Computed values

| formula | space group | case | functional | remark | result |
|---|---|---|---|---|---|
| MgScGa | Pnma | (001) surface, 16.6 Å film | BEEF-vdW | - | mean density of states in a window of roughly ±0.2 eV centred on E_F 0.739 states/eV per atom |
| HfNi2Si2 | P4/nmm | (100) surface, 3.7 Å film | vdW-DF2 | doubtful | mean density of states in a window of roughly ±0.2 eV centred on E_F 0.680 states/eV per atom |
| LiO6Si2V clinopyroxene (001) surface | C2/c | slab thickness = 9.9 Å | GGA-PBEsol | - | mean density of states in a window of roughly ±0.2 eV centred on E_F 0.280 states/eV per atom; spin polarisation of the electronic states near the Fermi level 100 %; largest atomic spin magnetic moment 1.728 μB |
| MgCd2Sn2Se5 | R3m | - | r2SCAN meta-GGA | - | mean density of states in a window of roughly ±0.2 eV centred on E_F 0.032 states/eV per atom |
| NbRu5Ti4 (110) surface | P4/mmm | slab thickness = 4.3 Å | HSE06 hybrid DFT | - | mean density of states in a window of roughly ±0.2 eV centred on E_F 0.501 states/eV per atom |
| NiRu2Y3 (101) surface | P4/mmm | slab thickness = 9.6 Å | DFT-LDA | - | mean density of states in a window of roughly ±0.2 eV centred on E_F 0.729 states/eV per atom |
| RhPtGe2 | Pmn21 | - | GGA-PBEsol | - | mean density of states in a window of roughly ±0.2 eV centred on E_F 0.185 states/eV per atom; isotropic shear modulus μ (Hill approximation) 77.96 GPa; Hill-averaged Young's modulus 204.0 GPa; polycrystalline Poisson's ratio ν (Hill average) 0.308; aggregate compressional wave velocity V_P 4.868 km/s; transverse acoustic velocity v_T in polycrystalline form 2.562 km/s |
| AgIn3 (11-20) surface | P-6m2 | slab thickness = 8.1 Å | AM05 | - | mean density of states in a window of roughly ±0.2 eV centred on E_F 0.443 states/eV per atom |
| AuInPd3 | Cmcm | - | GGA-PBEsol | - | mean density of states in a window of roughly ±0.2 eV centred on E_F 0.459 states/eV per atom; isotropic shear modulus μ (Hill approximation) 41.09 GPa; Hill-averaged Young's modulus 113.5 GPa; polycrystalline Poisson's ratio ν (Hill average) 0.381; aggregate compressional wave velocity V_P 4.085 km/s; transverse acoustic velocity v_T in polycrystalline form 1.790 km/s |
| AuTa8 | I4/mmm | - | HSE06 hybrid DFT | - | mean density of states in a window of roughly ±0.2 eV centred on E_F 0.582 states/eV per atom |
| Sc4Au3Sn | R-3m | (10-10) surface, 6.9 Å film | HSE06 hybrid DFT | - | mean density of states in a window of roughly ±0.2 eV centred on E_F 0.510 states/eV per atom |
| L21 GaNi2V (110) surface | - | slab thickness = 4.0 Å | DFT-LDA | - | mean density of states in a window of roughly ±0.2 eV centred on E_F 0.888 states/eV per atom |
| CrTa12 (10-11) surface | R-3m | slab thickness = 9.2 Å | GGA-PBEsol | - | mean density of states in a window of roughly ±0.2 eV centred on E_F 1.170 states/eV per atom |
| SbSc2Se (001) surface | Pmmn | slab thickness = 13.8 Å | v2-sregTM | - | mean density of states in a window of roughly ±0.2 eV centred on E_F 0.533 states/eV per atom |
| CaRhP | I41md | (100) surface, 8.2 Å film | DFT-LDA | - | mean density of states in a window of roughly ±0.2 eV centred on E_F 0.498 states/eV per atom |
| Co4Rh (110) surface | I4/mmm | slab thickness = 5.4 Å | HSE06 hybrid DFT | doubtful: the cells may be in different spin or electronic states, so their differences needn't come from the stated change | mean density of states in a window of roughly ±0.2 eV centred on E_F 0.340 states/eV per atom; spin polarisation of the electronic states near the Fermi level -39.56 %; largest atomic spin magnetic moment 2.173 μB |
| Mg3Y3Cu2Ga | P-62m | (10-10) surface, 19.3 Å film | HSE06 hybrid DFT | - | mean density of states in a window of roughly ±0.2 eV centred on E_F 0.517 states/eV per atom |
| B4Nb2Sc | Immm | - | r²SCAN+rVV10 | - | mean density of states in a window of roughly ±0.2 eV centred on E_F 0.223 states/eV per atom |
| AlCuHfIr (110) surface | F-43m | slab thickness = 4.4 Å | r2SCAN meta-GGA | - | mean density of states in a window of roughly ±0.2 eV centred on E_F 0.924 states/eV per atom |
| InNi2PdSb (11-20) surface | P3m1 | slab thickness = 8.4 Å | HSE06 hybrid DFT | - | mean density of states in a window of roughly ±0.2 eV centred on E_F 0.364 states/eV per atom |
| ordered Zr0.75Ti0.25As (11-20) surface | P3m1 | slab thickness = 5.6 Å | r²SCAN+SOC | - | mean density of states in a window of roughly ±0.2 eV centred on E_F 0.474 states/eV per atom |
| Co2Cr (001) surface | Cmcm | slab thickness = 9.8 Å | GGA-PBEsol | doubtful | mean density of states in a window of roughly ±0.2 eV centred on E_F 1.271 states/eV per atom; spin polarisation of the electronic states near the Fermi level -18.48 %; largest atomic spin magnetic moment 1.018 μB |
| Ir5MgMo4 (110) surface | P4/mmm | slab thickness = 7.8 Å | GGA-PBEsol | doubtful | mean density of states in a window of roughly ±0.2 eV centred on E_F 0.907 states/eV per atom |
| Ag2CaIn | P63/mmc | - | HSE06 hybrid DFT | - | mean density of states in a window of roughly ±0.2 eV centred on E_F 0.361 states/eV per atom |
| Ag3Au2 | Immm | - | DFT-LDA | - | mean density of states in a window of roughly ±0.2 eV centred on E_F 0.265 states/eV per atom |
| Mg3Sr4 (110) surface | I4/mmm | slab thickness = 8.6 Å | GGA-PBEsol | - | mean density of states in a window of roughly ±0.2 eV centred on E_F 0.907 states/eV per atom |
| Mg4Sn3Zn (110) surface | P4/mmm | slab thickness = 11.3 Å | rev-vdW-DF2 | - | mean density of states in a window of roughly ±0.2 eV centred on E_F 0.400 states/eV per atom |
| AuTiZn2 (110) surface | F-43m | slab thickness = 11.0 Å | BEEF-vdW | - | mean density of states in a window of roughly ±0.2 eV centred on E_F 0.519 states/eV per atom |
| Mg3Pr | Fm-3m | - | PBEsol+SOC | doubtful | mean density of states in a window of roughly ±0.2 eV centred on E_F 1.827 states/eV per atom |
| BaFeLaO4 (100) surface | I4mm | slab thickness = 9.4 Å | r2SCAN meta-GGA | - | mean density of states in a window of roughly ±0.2 eV centred on E_F 0.127 states/eV per atom; spin polarisation of the electronic states near the Fermi level -40.36 %; largest atomic spin magnetic moment 3.883 μB |
| Mg5Zn (110) surface | P4/mmm | slab thickness = 11.2 Å | GGA-PBEsol | - | mean density of states in a window of roughly ±0.2 eV centred on E_F 0.517 states/eV per atom |
| GaPd2Y (110) surface | Pnma | slab thickness = 7.6 Å | HISS | - | mean density of states in a window of roughly ±0.2 eV centred on E_F 0.368 states/eV per atom |